Computed values

We ran TPSS on Pt4Bi3SbAs4 (space group R3) (remark: doubtful: it includes the strain energy of another functional's geometry) and found that its ΔH_mix relative to PtSbAs (P213) and PtBiAs (P213) is 5.298 meV per atom.